DFT results

the interface of InGaAs (In fraction 0.75) with InAlP (In fraction 0.5625), pseudomorphic on InP(001) was studied in HSE06 + spin-orbit coupling, where its electron barrier from In0.75Ga0.25As into In0.5625Al0.4375P equals 0.815 eV, its hole barrier from In0.75Ga0.25As into In0.5625Al0.4375P equals 0.575 eV, its computed band gap Eg of In0.75Ga0.25As equals 0.448 eV and its computed band gap Eg of In0.5625Al0.4375P equals 1.84 eV. R-3m PdCoO2(0001) on P42/mnm SnO2(101) was studied in r²SCAN+rVV10 with HSE06 band edges (remark: this method failed a lab check: a barrier's change between two metals on one substrate), where its n-type SBH equals 0.655 eV and its p-type SBH equals 2.20 eV. Within DFT-r2SCAN, Ti5Si3 on In2AsP(110) is found to have an interface energy per unit area of 0.298 J/m2. Within r²SCAN+rVV10, K(111)/CdCl2(0001) (remark: this method failed a lab check: work of separation) is found to have a work of separation (WoS) of 0.381 J/m2.